First-principles data

We ran HSE06 (partly with r²SCAN force constants) + T-matrix and Boltzmann transport on cadmium substituting for carbon in 4H-SiC (4H, C(h) site, neutral charge state, 2 unpaired electrons, directionally averaged) (remark: the same calculation in r2SCAN missed its lab check; leaves out scattering by the defect's spin or reorientation; rough, as it's largely extrapolated to long waves; from a small supercell, whose images affect the defect strongly) and found that its phonon heat conductivity for 1 × 10²¹ defects per cubic centimeter at 300 K is 37.0 W m⁻¹ K⁻¹.
When arsenic substituting for zinc in cubic ZnSe (net charge +1 per defect, number density 1 x 10^20/cm^3, scattering by free charge carriers excluded) is calculated with r²SCAN + T-matrix and Boltzmann transport (remark: this method missed its lab check on dopants that give free carriers), the lattice thermal conductivity at 300 K with defect scattering from the mass difference only is 18.1 W m⁻¹ K⁻¹.
When iron substituting for aluminum in cubic AlSb in No. 216 (neutral defect with 5 unpaired electrons, concentration 1 × 10²⁰ cm⁻³) is calculated with PBEsol (partly with r²SCAN force constants) + T-matrix and Boltzmann transport (remark: the same calculation in r2SCAN missed its lab check; leaves out scattering by the defect's spin or reorientation), the lattice thermal conductivity at 300 K with defect scattering from the mass difference only is 37.6 W m⁻¹ K⁻¹ and the LTC at 300 K with the defect modelled solely by changes in interatomic force constants is 29.1 W m⁻¹ K⁻¹.
When Ba on In's site in bixbyite In2O3 in Ia-3 (S6-symmetric In site, charge -1, no free-carrier scattering) is calculated with HSE06 (partly with r²SCAN force constants) + T-matrix and Boltzmann transport (remark: the same calculation in r2SCAN missed its lab check on dopants that give free carriers; the defect's scattering is probably a little low; rough, as an atom is too loosely held to be harmonic), the lattice contribution to the thermal conductivity at 300 K with 1 × 10¹⁷ defects per cm³ is 12.8 W m⁻¹ K⁻¹, the κ_L at 300 K with 1 × 10¹⁸ defects/cm³ is 12.7 W m⁻¹ K⁻¹, the lattice thermal conductivity (LTC) with 1 × 10^19 defects/cm^3 at T = 300 K is 12.4 W m⁻¹ K⁻¹, the κ_ph (T = 300 K, N_def = 1 × 10²⁰ cm⁻³) is 10.3 W m⁻¹ K⁻¹ and the phonon heat conductivity for 1 × 10²¹ defects per cubic centimeter at 300 K is 5.73 W m⁻¹ K⁻¹.
We ran PBEsol (partly with r²SCAN force constants) + T-matrix and Boltzmann transport on Cd on Si's site in zinc-blende GeSi in F-43m (ordered model, charge -2, no free-carrier scattering, 1e20 defects/cm³) (remark: the same calculation in r2SCAN missed its lab check on dopants that give free carriers; the real, disordered material conducts heat much less well) and found that its lattice thermal conductivity at 300 K with defect scattering from the mass difference only is 56.5 W m⁻¹ K⁻¹ and its LTC at 300 K with the defect modelled solely by changes in interatomic force constants is 50.3 W m⁻¹ K⁻¹.
We ran r²SCAN + T-matrix and Boltzmann transport on antimony substituting for gallium in rhombohedral ZnInGaO4 in No. 160 (ordered cell, neutral defect density 1e20 cm⁻³) (remark: this method missed its lab check; the real, disordered material conducts heat much less well; rough, as an atom is too loosely held to be harmonic) and found that its lattice thermal conductivity along the c axis at 300 K is 10.5 W m⁻¹ K⁻¹.
We ran PBEsol (partly with r²SCAN force constants) + T-matrix and Boltzmann transport on gallium substituting for tin in rutile SnO2 (q = +1, w/o free-carrier scattering, directional avg.) (remark: the same calculation in r2SCAN missed its lab check on dopants that give free carriers; the defect's scattering is probably a little low) and found that its lattice contribution to the thermal conductivity at 300 K with 1 × 10¹⁷ defects per cm³ is 38.3 W m⁻¹ K⁻¹, its κ_L at 300 K with 1 × 10¹⁸ defects/cm³ is 38.1 W m⁻¹ K⁻¹, its lattice thermal conductivity (LTC) with 1 × 10^19 defects/cm^3 at T = 300 K is 36.1 W m⁻¹ K⁻¹, its κ_ph (T = 300 K, N_def = 1 × 10²⁰ cm⁻³) is 25.9 W m⁻¹ K⁻¹ and its phonon heat conductivity for 1 × 10²¹ defects per cubic centimeter at 300 K is 11.2 W m⁻¹ K⁻¹.
We ran r²SCAN + T-matrix and Boltzmann transport on Ir on Si's site in beta-Si3N4 in P63/m (charge +1, no free-carrier scattering, 1e20 defects/cm³, averaged over directions) (remark: this method missed its lab check on dopants that give free carriers; this method makes the pure crystal's conductivity far too high) and found that its lattice thermal conductivity at 300 K with defect scattering from the mass difference only is 66.9 W m⁻¹ K⁻¹.